Calculated properties

formula  space group  method  magnetic moment per atom [Bohr magnetons per atom]
intermetallic Na$_2$CdSn  F$\bar{4}$3m, No. 216  r²SCAN  0.00
Sr$_2$NiH$_5$ (strontium nickel hydride)  Pmn2$_1$, No. 31  HSE  0.00
Ag2RuTaO6  P21/c  r²SCAN  0.00
TiW2B6  P63/mmc  GGA-PBE  0.00